Relaxed structures from a DFT study of W on Al's site in InAlP2 (P-4m2)

They can include metastable forms and reference structures, such as a clean host or a free molecule. Learned potentials proposed many of the starting structures, and made any amorphous part.

A periodic cell (Al11In12P24W, charge +3), relaxed in r2SCAN with forces of up to 0.11 eV/Å left:
48
Lattice="-4.0164 -8.0328 -5.6938 4.0164 -8.0328 5.6938 -8.0328 4.0164 5.6938" pbc="T T T"
Al -6.078 -6.014 -2.797
W -2.021 -6.028 -2.829
P -6.023 -8.04 -1.569
P -2 -8.003 -1.599
P -2.02 -4.07 -1.586
P -6.015 -3.985 -1.552
P -2.019 -12.066 -1.536
In -4.075 -8.022 0.026
In -8.049 -4.078 -0.036
In -4.081 -4.033 0.059
P -3.997 -10.041 1.528
P -4.024 -1.996 1.542
P 0.065 -14.066 1.611
P -0.015 -10.052 1.564
P -8.03 -6.026 1.552
P -4.009 -6.038 1.564
P -0.015 -6.041 1.574
P -8.119 -1.998 1.617
P -0.034 -2.016 1.564
Al -6.017 -10.022 2.802
Al -2.027 -10.014 2.85
Al -10.048 -6.091 2.795
Al -6.023 -6.03 2.842
Al -2.021 -6.026 2.876
Al -5.981 -2.006 2.897
Al -2.039 -2.029 2.867
P -6.008 -12.019 4.113
P -6.012 -8.042 4.129
P -6.025 -4.029 4.128
P -6.036 0.023 4.127
P -1.996 -8.038 4.164
P 2.003 -8.014 4.155
P -2.012 -4.023 4.151
In -8.01 -7.969 5.638
In -8.004 3.938 5.64
In -4.021 -7.955 5.654
In 0.002 -8.018 5.705
In -7.965 -4.007 5.721
In -4.013 -4.009 5.686
In -0.015 -4.015 5.693
In -7.976 -0.027 5.731
In -4.022 -0.002 5.675
P 0.016 -6.014 7.236
P -4.016 -2.002 7.225
P -4.002 -6.019 7.264
Al -6.019 -5.966 8.502
Al -1.981 -6.007 8.534
Al -6.007 -2.005 8.521

A periodic cell (Al11In12P24W, charge +1, atomic moments summing to 1.6 μB), relaxed in r2SCAN:
48
Lattice="-4.0164 -8.0328 -5.6938 4.0164 -8.0328 5.6938 -8.0328 4.0164 5.6938" pbc="T T T"
Al -6.054 -6.025 -2.819
W -2.011 -6.027 -2.838
P -2.014 -12.055 -1.55
P -6.034 -8.041 -1.556
P -2.016 -8.033 -1.565
P -6.024 -4.006 -1.552
P -2.017 -4.017 -1.564
In -8.032 -8.036 0.006
In -4.052 -8.031 0.018
In -8.038 -4.041 -0.013
In -4.047 -4.021 0.028
P -4.011 -10.043 1.546
P -0.011 -10.038 1.549
P 0.009 -14.052 1.564
P -8.028 -6.025 1.552
P -4.014 -6.028 1.557
P -0.006 -6.027 1.558
P -8.05 -2.001 1.566
P -4.021 -2.004 1.552
P -0.017 -2.01 1.553
Al -6.022 -10.035 2.836
Al -2.015 -10.035 2.847
Al -10.042 -6.055 2.814
Al -6.022 -6.025 2.846
Al -2.012 -6.029 2.858
Al -6.003 -2.007 2.877
Al -2.018 -2.017 2.855
P -6.018 -12.042 4.131
P -6.019 -8.034 4.133
P -2.005 -8.04 4.146
P 2.005 -8.027 4.146
P -6.018 -4.022 4.139
P -2.008 -4.021 4.139
P -6.019 0.009 4.141
In -8.024 -8.002 5.667
In -4.017 -7.993 5.679
In 0 -8.03 5.698
In -8.004 -4.008 5.703
In -4.008 -4.007 5.694
In -0.005 -4.016 5.693
In -8.007 -0.007 5.708
In -8.021 3.987 5.669
P -4.006 -6.012 7.249
P 0.003 -6.022 7.241
P -4.016 -2.006 7.247
Al -6.023 -5.993 8.509
Al -1.998 -6.021 8.54
Al -6.021 -2.009 8.531

A periodic cell (Al11In12P24W, charge -1), relaxed in r2SCAN with forces of up to 0.11 eV/Å left:
48
Lattice="-4.0164 -8.0328 -5.6938 4.0164 -8.0328 5.6938 -8.0328 4.0164 5.6938" pbc="T T T"
Al -6.024 -6.025 -2.872
P -2.016 -12.033 -1.57
P -6.035 -8.026 -1.555
P -2.014 -7.987 -1.592
P -6.019 -4.022 -1.576
P -2.013 -4.033 -1.593
In -4.018 -12.037 -0.01
In -0.013 -12.043 -0.011
In -8.036 -8.015 0.003
In -4.006 -8.03 -0.013
In -0.02 -8.023 -0.017
In -8.008 -3.99 -0.006
In -4 -3.999 -0.016
In -0.022 -3.981 -0.014
P 0.024 -14.043 1.549
P -0.004 -10.027 1.534
P -8.028 -6.007 1.545
P -4.017 -6.015 1.54
P 0.005 -6.005 1.536
P -0.004 -1.984 1.548
P -4.024 -10.035 1.553
P -8.051 -1.992 1.563
P -4.013 -1.996 1.551
Al -2.005 -10.044 2.834
Al 1.999 -10.032 2.836
Al -10.041 -6.006 2.839
Al -6.018 -6.013 2.839
Al -2.003 -6.014 2.826
Al 1.997 -6.013 2.836
W -10.037 -1.998 2.836
Al -6.02 -1.993 2.84
Al -2.004 -1.993 2.841
Al -6.026 -10.032 2.858
P -6.018 -12.048 4.139
P -6.019 -8.016 4.138
P -2.005 -8.027 4.116
P 2 -8.025 4.123
P -6.024 -4.006 4.135
P -2.013 -4.007 4.129
P -6.025 0.016 4.143
In -8.04 -12.026 5.678
In -4.003 -8.027 5.693
In -0.002 -8.029 5.682
In -4.021 -4.002 5.692
P -4.015 -6.007 7.239
P -0.009 -6.017 7.23
P -4.016 -1.994 7.251
Al -2.011 -6.016 8.537

A periodic cell (Al11In12P24W, charge -1, atomic moments summing to 1.4 μB), relaxed in r2SCAN with forces of up to 0.12 eV/Å left:
48
Lattice="-4.0164 -8.0328 -5.6938 4.0164 -8.0328 5.6938 -8.0328 4.0164 5.6938" pbc="T T T"
Al -2.002 -10.02 -2.826
Al -6.091 -6.033 -2.84
P -2.009 -7.951 -1.611
P -2.012 -4.092 -1.616
P -6.027 -4.024 -1.554
P -2.016 -12.049 -1.549
P -6.033 -8.036 -1.541
In -4.019 -12.051 0.013
In -0.013 -12.052 0.008
In -8.032 -8.024 0.022
In -3.985 -8.033 -0.023
In -0.025 -8.026 -0.025
In -8.016 -4.009 0.015
In -3.985 -4.028 -0.018
In -0.032 -4.008 -0.022
In -0.021 0.001 0.01
P -0.022 -10.035 1.543
P 0.007 -6.021 1.543
P -3.96 -2.014 1.549
P -0.093 -14.057 1.568
P -4.031 -10.039 1.56
P -8.019 -6.02 1.569
P -4.01 -6.031 1.554
P -7.941 -1.999 1.573
P 0.018 -2.006 1.556
W -10.039 -2.007 2.709
Al -2.02 -10.052 2.846
Al -1.999 -6.023 2.838
Al 1.98 -10.059 2.857
Al -6.026 -10.042 2.87
Al -6.007 -6.023 2.858
Al 1.997 -6.026 2.85
Al -5.951 -2.001 2.851
Al -1.975 -2.003 2.852
P -2.004 -8.034 4.132
P 1.995 -8.038 4.137
P -6.013 -4.012 4.145
P -2.004 -4.017 4.142
P -6.032 -12.049 4.163
P -6.019 -8.032 4.16
P -6.017 0.003 4.156
In -3.997 -8.024 5.708
In -0.002 -8.037 5.703
In -4.014 -4.012 5.704
P -4.037 -6.011 7.257
P -0.059 -6.027 7.251
P -4.017 -2.006 7.264
Al -2.042 -6.023 8.561

A periodic cell (Al11In12P24W, charge -3), relaxed in r2SCAN with forces of up to 0.11 eV/Å left:
48
Lattice="-4.0164 -8.0328 -5.6938 4.0164 -8.0328 5.6938 -8.0328 4.0164 5.6938" pbc="T T T"
Al -5.955 -6.055 -2.902
Al -2.02 -9.991 -2.835
P -1.99 -7.892 -1.706
P -1.997 -4.171 -1.723
P -2.065 -12.038 -1.574
P -6.028 -4.076 -1.577
P -5.994 -8.029 -1.528
In -3.937 -4.006 -0.058
In -0.093 -3.994 -0.052
In -0.087 -12.12 0.019
In -3.909 -8.056 -0.031
In -8.01 -8.03 0.019
In -0.095 -8.044 -0.034
In -8.072 -4.078 -0.05
P -7.724 -2.054 1.422
P -0.047 -10.054 1.532
P -4.013 -6.03 1.549
P -0.025 -6.017 1.533
P 0.01 -1.998 1.539
P 0.131 -14.056 1.605
P -4.054 -10.062 1.59
P -8.028 -6.033 1.564
P -3.943 -2.023 1.601
W -9.752 -2.02 2.594
Al -6.005 -6.023 2.846
Al -2.021 -6.032 2.844
Al -6.058 -10.061 2.869
Al -2.035 -10.078 2.867
Al 1.953 -10.102 2.855
Al 1.95 -6.036 2.851
Al -5.911 -2.023 2.917
Al -1.954 -1.994 2.872
P -6.091 -12.085 4.127
P 1.931 -8.066 4.125
P -6.101 -8.035 4.115
P -2.078 -8.04 4.144
P -6.023 -4.035 4.175
P -2.018 -4.023 4.158
P -6.013 -0.008 4.174
In -0.07 -8.077 5.707
In -4.144 -8.045 5.718
In 3.932 -7.971 5.711
In -4.028 -4.041 5.723
In -0.02 -4.033 5.724
P -0.013 -6.053 7.254
P -4.044 -6.038 7.259
P -4.048 -2.02 7.263
Al -2.026 -6.054 8.548

A periodic cell (Al11In12P24W, charge -3, atomic moments summing to 0.9 μB), relaxed in r2SCAN with forces of up to 0.16 eV/Å left:
48
Lattice="-4.0164 -8.0328 -5.6938 4.0164 -8.0328 5.6938 -8.0328 4.0164 5.6938" pbc="T T T"
Al -6.016 -6.057 -2.878
Al -2.009 -9.99 -2.834
P -2.042 -12.036 -1.586
P -1.998 -7.933 -1.624
P -5.981 -4.067 -1.578
P -1.991 -4.132 -1.63
P -6.014 -8.037 -1.534
In -0.042 -12.093 -0.015
In -3.944 -8.065 -0.015
In -0.062 -8.046 -0.009
In -7.99 -4.007 -0.03
In -3.935 -4.025 -0.019
In -0.055 -3.978 -0.016
P -0.021 -14.074 1.531
P -0.007 -10.076 1.531
P -8.026 -6.02 1.547
P 0.001 -6.013 1.54
P -7.993 -2.021 1.533
P -4.028 -10.076 1.583
P -4.01 -6.043 1.557
P -3.98 -2.019 1.579
P 0.013 -1.976 1.562
W -10.025 -2.022 2.723
Al -1.993 -10.086 2.842
Al -6.016 -6.033 2.843
Al -1.995 -6.037 2.833
Al 1.976 -6.036 2.85
Al -6.01 -2.012 2.831
Al -6.036 -10.066 2.866
Al 1.981 -10.108 2.852
Al -1.977 -1.999 2.856
P -6.032 -12.08 4.137
P -1.99 -8.056 4.112
P 1.979 -8.068 4.107
P -6.039 -8.045 4.135
P -6.045 -4.021 4.137
P -2.014 -4.025 4.141
P -6.034 -0.015 4.149
In -4.01 -8.071 5.68
In -0.001 -8.065 5.699
In 3.99 -8.017 5.675
In -4.041 -4.032 5.692
In -0.004 -4.037 5.703
In -4.019 0.002 5.696
P -4.037 -6.044 7.234
P -0.032 -6.049 7.249
P -4.028 -2.02 7.258
Al -2.038 -6.047 8.539

A periodic cell (Al11In12P24W, charge -2, atomic moments summing to 0.5 μB), relaxed in r2SCAN with forces of up to 0.15 eV/Å left:
48
Lattice="-4.0164 -8.0328 -5.6938 4.0164 -8.0328 5.6938 -8.0328 4.0164 5.6938" pbc="T T T"
Al -6.02 -6.055 -2.878
Al -2.009 -10.018 -2.836
P -2.03 -12.049 -1.574
P -2.015 -7.952 -1.636
P -6.009 -4.059 -1.578
P -2.015 -4.115 -1.648
P -6.023 -8.044 -1.543
In -0.045 -12.087 0.008
In -3.965 -8.06 -0.023
In -0.056 -8.048 -0.036
In -8.005 -4.033 -0.019
In -3.963 -4.025 -0.03
In -0.058 -3.992 -0.042
P -0.02 -10.049 1.532
P -4.01 -6.042 1.546
P -0.001 -6.021 1.521
P -7.932 -2.022 1.519
P 0.008 -2.007 1.549
P 0.013 -14.065 1.575
P -4.04 -10.069 1.573
P -8.025 -6.034 1.553
P -3.973 -2.02 1.565
W -9.965 -2.024 2.724
Al -2.015 -10.077 2.841
Al -6.009 -6.038 2.844
Al -1.997 -6.032 2.826
Al 1.976 -6.036 2.839
Al -5.971 -2.017 2.845
Al -6.036 -10.063 2.873
Al 1.979 -10.08 2.85
Al -1.978 -2.008 2.854
P 1.984 -8.053 4.121
P -6.042 -8.043 4.145
P -2.012 -8.047 4.114
P -6.027 -4.028 4.137
P -2.013 -4.029 4.143
P -6.025 -0.013 4.149
P -6.04 -12.077 4.151
In -0.014 -8.058 5.694
In -4.019 -8.046 5.69
In 3.978 -8.013 5.7
In -4.033 -4.032 5.7
In -0.004 -4.037 5.702
In -4.016 -0.005 5.7
P -4.034 -6.035 7.245
P -0.033 -6.047 7.247
P -4.026 -2.021 7.258
Al -2.032 -6.042 8.55

A periodic cell (Al11In12P24W, charge -2, atomic moments summing to 1.9 μB), relaxed in r2SCAN:
48
Lattice="-4.0164 -8.0328 -5.6938 4.0164 -8.0328 5.6938 -8.0328 4.0164 5.6938" pbc="T T T"
Al -6.045 -6.027 -2.86
Al -2.01 -9.957 -2.818
P -2.033 -12.017 -1.58
P -2.003 -7.895 -1.593
P -1.992 -4.114 -1.611
P -5.986 -4.027 -1.561
P -6.011 -8.013 -1.526
In -4.015 -12.046 0.008
In -8.037 -8 0.007
In -3.954 -8.022 0.002
In -0.053 -8.019 0.004
In -8.012 -3.989 -0.026
In -3.944 -4.007 -0.007
In -0.05 -3.973 0.002
P -0.074 -14.055 1.507
P -0.008 -10.063 1.528
P 0.002 -6 1.549
P -7.956 -1.989 1.514
P -4.02 -10.048 1.573
P -8.034 -5.991 1.554
P -4.012 -6.009 1.571
P -3.97 -1.99 1.57
P 0.02 -1.958 1.562
W -10.04 -1.995 2.674
Al -1.994 -10.057 2.84
Al -6.031 -10.042 2.849
Al -6.024 -6 2.848
Al -1.993 -6.009 2.84
Al -5.99 -1.985 2.841
Al 1.981 -10.095 2.851
Al 1.985 -6.014 2.854
Al -1.973 -1.974 2.856
P -6.032 -12.051 4.132
P -6.033 -8.024 4.121
P -1.987 -8.028 4.113
P 1.983 -8.049 4.103
P -6.043 -3.993 4.148
P -2.009 -3.998 4.143
P -6.037 0.015 4.155
In -8.05 -8.049 5.667
In -4.012 -8.033 5.667
In 0.006 -8.035 5.693
In 3.994 -8.015 5.667
In -4.033 -4.002 5.693
P -4.042 -6.019 7.229
P -0.041 -6.025 7.247
P -4.029 -1.989 7.253
Al -2.043 -6.024 8.535

A periodic cell (Al11In12P24W, atomic moments summing to 0.8 μB), relaxed in r2SCAN:
48
Lattice="-4.0164 -8.0328 -5.6938 4.0164 -8.0328 5.6938 -8.0328 4.0164 5.6938" pbc="T T T"
Al -6.039 -6.027 -2.843
P -2.007 -12.054 -1.559
P -6.028 -8.037 -1.551
P -2.01 -8.013 -1.575
P -6.019 -4.014 -1.556
P -2.009 -4.025 -1.58
In -8.029 -8.029 0.007
In -4.02 -8.03 0.004
In -8.025 -4.021 -0.006
In -4.014 -4.02 0.006
P -4.01 -10.043 1.546
P -0.006 -10.039 1.535
P 0.005 -6.021 1.548
P -4.004 -2.007 1.547
P 0.013 -14.052 1.557
P -8.02 -6.021 1.552
P -4.009 -6.024 1.554
P -8.039 -2.002 1.566
P -0.001 -2 1.551
Al -6.018 -10.041 2.842
Al -2.005 -10.043 2.841
Al -10.035 -6.034 2.834
Al -6.014 -6.023 2.846
Al -2.001 -6.025 2.845
W -10.038 -2.006 2.841
Al -2.002 -2.006 2.846
Al -6.001 -2.003 2.854
P -6.016 -12.05 4.133
P -6.013 -8.034 4.133
P -2 -8.037 4.134
P 2.009 -8.028 4.134
P -6.015 -4.017 4.138
P -2.004 -4.016 4.133
P -6.017 0.007 4.145
In -8.025 -8.023 5.673
In -4.007 -8.019 5.687
In 0.007 -8.032 5.691
In -8.024 -4.008 5.689
In -4.008 -4.012 5.692
In 0.003 -4.018 5.689
In -8.029 0.007 5.696
P -4.008 -6.016 7.243
P -0.003 -6.024 7.238
P -4.011 -2.006 7.246
Al -6.027 -6.008 8.52
Al -2.003 -6.025 8.539
Al -6.021 -2.009 8.531
In -4.008 -4.022 11.369

A periodic cell (Al11In12P24W, atomic moments summing to 2.2 μB), relaxed in r2SCAN:
48
Lattice="-4.0164 -8.0328 -5.6938 4.0164 -8.0328 5.6938 -8.0328 4.0164 5.6938" pbc="T T T"
Al -6.112 -6.029 -2.83
P -6.04 -8.04 -1.554
P -2.013 -8.008 -1.584
P -6.038 -4.014 -1.555
P -2.007 -4.042 -1.583
P -2.016 -12.052 -1.546
In -0.008 -12.046 0.006
In -8.029 -8.031 0.017
In -4.024 -8.036 -0.016
In -8.026 -4.01 0.016
In -4.019 -4.026 -0.012
In -0.012 -0.002 0.008
P -0.02 -10.033 1.548
P -4.01 -6.033 1.543
P 0.001 -6.026 1.539
P -3.962 -2.013 1.539
P 0.014 -2.014 1.548
P -0.099 -14.056 1.591
P -4.03 -10.039 1.552
P -8.016 -6.022 1.562
P -7.938 -1.994 1.592
Al -2.024 -10.043 2.844
Al 1.99 -10.03 2.837
Al -10.032 -6.034 2.837
Al -2.004 -6.028 2.839
Al 2.002 -6.025 2.84
W -10.041 -2.009 2.752
Al -1.981 -2.013 2.848
Al -6.027 -10.037 2.861
Al -6.006 -6.027 2.853
Al -5.935 -2.005 2.86
P -2.008 -8.037 4.136
P 1.997 -8.028 4.146
P -6.003 -4.017 4.138
P -2.003 -4.022 4.135
P -6.006 0.005 4.144
P -6.03 -12.038 4.163
P -6.021 -8.033 4.159
In -4.003 -8.017 5.703
In -0.008 -8.031 5.702
In -8.026 -4.013 5.67
In -4.005 -4.011 5.699
In -0.008 -4.017 5.701
In -8.023 -0.002 5.676
P -0.058 -6.022 7.246
P -4.033 -6.011 7.255
P -4.016 -2.007 7.257
Al -2.037 -6.015 8.56

A periodic cell (Al11In12P24W, charge +2, atomic moments summing to 0.8 μB), relaxed in r2SCAN with forces of up to 0.16 eV/Å left:
48
Lattice="-4.0164 -8.0328 -5.6938 4.0164 -8.0328 5.6938 -8.0328 4.0164 5.6938" pbc="T T T"
Al -6.071 -6.021 -2.798
W -2.018 -6.024 -2.843
P -6.027 -8.044 -1.554
P -2.009 -8.012 -1.606
P -2.021 -4.04 -1.599
P -2.015 -12.064 -1.544
P -6.018 -3.992 -1.542
In -4.052 -8.022 0.018
In -8.048 -4.047 -0.018
In -4.053 -4.031 0.043
P -0.015 -10.052 1.547
P -4 -10.04 1.534
P -8.028 -6.022 1.55
P -4.015 -2.002 1.547
P 0.03 -14.056 1.612
P -4.01 -6.034 1.563
P -0.014 -6.038 1.563
P -8.079 -1.993 1.625
P -0.024 -2.005 1.555
Al -6.02 -10.029 2.813
Al -2.019 -10.027 2.847
Al -10.045 -6.07 2.804
Al -6.022 -6.028 2.844
Al -2.017 -6.029 2.869
Al -5.985 -2.004 2.893
Al -2.024 -2.021 2.86
P -6.009 -12.028 4.12
P -6.017 -8.04 4.128
P 2.003 -8.021 4.149
P -6.023 -4.028 4.138
P -2.006 -4.022 4.144
P -6.033 0.019 4.143
P -1.999 -8.043 4.159
In -8.01 3.971 5.649
In -8.016 -8.001 5.651
In -4.024 -7.978 5.664
In 0.003 -8.023 5.705
In -7.995 -4.009 5.703
In -4.008 -4.011 5.686
In -0.008 -4.017 5.693
In -8.008 -0.019 5.719
In -4.021 -0.003 5.69
P 0.008 -6.016 7.242
P -4.019 -2.008 7.235
P -4.004 -6.019 7.255
Al -6.025 -5.982 8.5
Al -1.991 -6.016 8.538
Al -6.017 -2.009 8.526

A periodic cell (Al23In24P48W, charge +1, atomic moments summing to 1.6 μB), relaxed in r2SCAN:
96
Lattice="0 8.0328 11.3876 8.0328 -12.0491 0 8.0328 12.0491 0" pbc="T T T"
In 8.04 0.001 0.003
In 12.045 0.002 0.003
In 8.039 4.021 0.004
In 12.043 4.022 0.006
P 4.02 -2.008 1.55
P 8.032 -2.009 1.548
P 12.05 -2.009 1.546
P 8.027 2.011 1.55
P 4.023 6.025 1.546
P 8.033 6.027 1.55
P 8.027 10.046 1.546
P 8.049 -10.038 1.564
P 8.029 -6.025 1.55
P 3.988 2.01 1.572
P 12.047 2.011 1.55
P 12.049 6.029 1.552
Al 6.019 -6.018 2.846
Al 10.044 -5.999 2.818
Al 6.028 -2.012 2.845
Al 10.04 -2.01 2.839
Al 6.028 6.031 2.845
Al 10.039 6.03 2.844
Al 6.018 10.039 2.845
Al 10.039 10.02 2.818
W 1.999 2.011 2.858
Al 6.044 2.011 2.871
Al 10.036 2.012 2.851
Al 14.027 2.01 2.87
P 6.026 -4.015 4.141
P 10.043 -4.019 4.139
P 2.008 0.013 4.134
P 6.029 -0.003 4.139
P 10.042 -0.004 4.134
P 14.056 -0.002 4.14
P 2.013 4.007 4.136
P 6.029 4.023 4.142
P 10.043 4.024 4.141
P 14.058 4.023 4.14
P 6.026 8.035 4.139
P 10.041 8.04 4.142
In 8.034 -4.011 5.686
In 4.047 0.007 5.71
In 8.042 0.004 5.693
In 12.042 0.003 5.693
In 4.05 4.015 5.717
In 8.04 4.021 5.699
In 12.046 4.019 5.696
In 16.039 4.016 5.711
In 4.019 8.039 5.686
In 8.031 8.031 5.689
In 12.052 8.03 5.689
In 8.003 12.054 5.715
P 8.035 -6.017 7.24
P 8.031 -2.007 7.237
P 8.03 2.008 7.242
P 12.05 2.009 7.241
P 4.016 6.034 7.24
P 8.032 6.03 7.244
P 12.049 6.027 7.242
P 4.019 10.041 7.239
P 8.035 10.035 7.243
P 12.046 10.041 7.237
P 4.016 2.007 7.254
P 8.032 14.06 7.253
Al 6.027 -2.003 8.534
Al 10.04 -2.007 8.525
Al 6.031 2.012 8.549
Al 10.04 2.015 8.533
Al 2.008 6.021 8.535
Al 6.024 6.025 8.542
Al 10.04 6.027 8.541
Al 14.054 6.022 8.539
Al 6.021 10.041 8.537
Al 10.04 10.043 8.542
Al 6.016 14.06 8.546
Al 10.039 14.06 8.55
P 6.019 -0.004 9.842
P 10.043 -0.002 9.824
P 2.01 4.021 9.835
P 6.024 4.02 9.839
P 10.041 4.016 9.833
P 14.061 4.018 9.838
P 2.01 8.037 9.824
P 6.027 8.038 9.842
P 10.043 8.036 9.834
P 14.055 8.04 9.834
P 6.031 12.044 9.838
P 10.043 12.049 9.834
In 8.041 0.03 11.366
In 4.017 4.013 11.385
In 8.036 4.021 11.383
In 12.048 4.023 11.381
In 0.007 8.01 11.363
In 4.01 8.007 11.37
In 4.012 12.075 11.367
In 8.035 16.062 11.385

A periodic cell (Al23In24P48W, charge -1), relaxed in r2SCAN:
96
Lattice="0 8.0328 11.3876 8.0328 -12.0491 0 8.0328 12.0491 0" pbc="T T T"
In 8.034 -12.032 0.004
In 8.033 -8.045 0.004
In 8.033 -4.02 0.003
In 12.053 -4.021 0.001
In 4.031 0.016 0.011
In 8.034 0.005 0
In 12.055 0.005 0
In 4.04 3.998 0.006
P 8.034 -2.007 1.549
P 12.05 -2.007 1.548
P 8.026 2.012 1.548
P 4.02 6.029 1.546
P 8.032 6.023 1.544
P 12.05 6.026 1.544
P 8.031 10.039 1.549
P 8.044 -10.037 1.582
P 8.034 -6.021 1.553
P 4.016 -2.015 1.553
P 3.977 2.008 1.584
P 12.036 2.011 1.552
Al 6.025 -6.028 2.846
Al 6.021 -2.005 2.847
Al 10.04 -2.004 2.849
W 1.994 2.009 2.847
Al 6.014 2.01 2.839
Al 10.031 2.008 2.842
Al 14.043 2.01 2.845
Al 6.022 6.022 2.845
Al 10.039 6.021 2.841
Al 6.026 10.046 2.849
Al 10.048 -6.019 2.85
Al 10.041 10.037 2.851
P 6.028 -4.017 4.142
P 10.043 -4.008 4.146
P 2.011 0.027 4.109
P 6.031 0.001 4.141
P 10.044 0.004 4.145
P 14.06 0.002 4.144
P 2.018 3.991 4.104
P 6.03 4.017 4.139
P 10.045 4.014 4.139
P 14.059 4.017 4.141
P 6.025 8.033 4.141
P 10.039 8.022 4.142
In 8.034 -4.016 5.7
In 3.999 0 5.684
In 8.03 -0.001 5.694
In 12.059 0 5.695
In 0.031 4.031 5.682
In 3.999 4.034 5.686
In 8.032 4.017 5.688
In 12.058 4.018 5.688
In 4.018 8.035 5.699
In 8.033 8.03 5.695
In 12.049 8.032 5.691
In 8.057 12.044 5.695
P 8.035 -2.007 7.249
P 4.014 2.013 7.237
P 8.034 2.01 7.244
P 12.047 2.013 7.24
P 8.036 6.02 7.244
P 12.047 6.023 7.243
P 4.015 10.042 7.248
P 12.049 10.038 7.244
P 8.031 14.069 7.237
P 8.033 -6.017 7.256
P 4.018 6.033 7.258
P 8.03 10.028 7.251
Al 6.021 -2.008 8.54
Al 6.015 2.011 8.532
Al 10.041 2.001 8.544
Al 6.027 6.029 8.541
Al 10.041 6.023 8.541
Al 14.055 6.026 8.539
Al 6.027 10.038 8.538
Al 10.04 10.038 8.539
Al 6.032 14.062 8.524
Al 10.038 14.062 8.528
Al 10.041 -2.007 8.552
Al 2.008 6.037 8.551
P 6.022 0.005 9.827
P 10.049 0.001 9.84
P 2.009 4.017 9.833
P 6.029 4.017 9.831
P 10.043 4.014 9.835
P 14.057 4.016 9.829
P 2.015 8.036 9.843
P 6.035 8.032 9.83
P 10.046 8.031 9.836
P 14.056 8.032 9.828
P 6.034 12.056 9.812
P 10.043 12.052 9.828
In 4.018 4.025 11.385
In 8.03 12.049 11.378
In 12.05 12.049 11.383
In 8.032 16.072 11.386

A periodic cell (Al23In24P48W, atomic moments summing to 0.8 μB), relaxed in r2SCAN with forces of up to 0.14 eV/Å left:
96
Lattice="0 8.0328 11.3876 8.0328 -12.0491 0 8.0328 12.0491 0" pbc="T T T"
In 4.019 -4.012 0.002
In 8.031 -4.015 0
In 12.049 -4.014 0.001
In 8.036 0.006 0.001
In 12.048 4.016 0.002
In 8.032 8.034 0
P 8.036 -2.006 1.548
P 12.047 -2.004 1.549
P 4.018 6.024 1.548
P 8.031 6.023 1.547
P 12.044 6.025 1.548
P 8.045 -10.041 1.553
P 8.032 -6.022 1.555
P 4.018 -2.005 1.556
P 3.965 2.007 1.585
P 8.027 2.012 1.553
P 12.05 2.008 1.553
P 8.027 10.043 1.55
Al 6.019 -6.021 2.843
Al 10.044 -6.015 2.837
Al 6.027 -2.01 2.845
Al 10.04 -2.009 2.848
Al 6.022 2.01 2.847
Al 10.037 2.009 2.846
Al 6.024 6.026 2.844
Al 10.037 6.029 2.845
Al 6.02 10.042 2.847
Al 10.039 10.031 2.835
W 1.975 2.012 2.858
Al 14.045 2.009 2.856
P 6.027 -4.016 4.141
P 10.041 -4.019 4.146
P 2.015 0.02 4.125
P 6.027 0.001 4.134
P 10.042 0 4.143
P 14.061 0.001 4.141
P 2.025 3.997 4.13
P 6.03 4.017 4.133
P 10.043 4.019 4.14
P 14.054 4.021 4.136
P 6.025 8.033 4.139
P 10.038 8.037 4.146
In 8.03 -8.022 5.691
In 8.032 -4.018 5.696
In 4.027 -0.003 5.699
In 8.031 0.002 5.693
In 12.052 0.004 5.694
In 4.032 4.037 5.703
In 8.033 4.018 5.691
In 12.05 4.019 5.691
In 4.019 8.034 5.694
In 8.028 8.03 5.694
In 12.051 8.032 5.692
In 8.032 12.038 5.704
P 8.037 -2.008 7.243
P 4.011 2.011 7.239
P 8.032 2.01 7.243
P 12.046 2.013 7.243
P 8.033 6.023 7.245
P 12.046 6.024 7.244
P 4.013 10.042 7.24
P 12.043 10.036 7.247
P 8.034 14.065 7.234
P 8.037 -6.021 7.252
P 4.013 6.039 7.259
P 8.031 10.025 7.253
Al 6.025 -2.005 8.533
Al 10.042 -2.007 8.544
Al 6.02 2.01 8.535
Al 10.039 2.007 8.543
Al 6.025 6.028 8.543
Al 10.039 6.025 8.542
Al 14.055 6.02 8.538
Al 6.02 10.041 8.536
Al 10.038 10.043 8.546
Al 6.027 14.062 8.528
Al 10.036 14.058 8.537
Al 2.007 6.027 8.554
P 6.018 0 9.831
P 10.05 0.001 9.84
P 2.01 4.013 9.838
P 6.025 4.016 9.833
P 10.041 4.016 9.837
P 14.057 4.013 9.835
P 2.013 8.036 9.84
P 6.035 8.038 9.832
P 10.044 8.034 9.835
P 14.048 8.033 9.822
P 6.034 12.055 9.819
P 10.043 12.053 9.837
In 8.033 0.013 11.377
In 4.025 8.033 11.386
In 12.049 8.036 11.386
In 16.059 8.025 11.37
In 4.035 12.045 11.386
In 8.031 12.049 11.385
